Computed values

[r2SCAN+rVV10] H-terminated Si(001)-(2×1) except at the reaction site, reaction SiH4(g) → SiH3* + H* (dissociative adsorption) at the two atoms of one dimer (bare Si and bare Si), 2.36 nm² cell (remark: this method missed its lab check on barriers): surface reaction barrier from the adsorbed reactant, E_act = 0.20 eV, relative energy of the transition state (zero = separated reactants) = -0.10 eV, reverse activation energy = 2.26 eV, overall reaction barrier, maximum energy rise from any state to a subsequent state = 0.20 eV
[r2SCAN+rVV10] α-cristobalite SiO2(101) with 4.9 NH2 per nm², etch step (*O)3Si(NH2) + HF(g) + NH3(g) → (*O)2SiF(NH2) + *OH + NH3(g) (HF breaking the Si-O back bond, with NH3 as the proton's relay), 1.63 nm² cell (remark: this method missed its lab check on barriers; the surface is metastable, as it has a lower form): E(TS) − E(adsorbed reactants) = 0.94 eV, transition state energy E_TS referenced to the free reactants = -0.43 eV, backward barrier from a reaction intermediate = 0.13 eV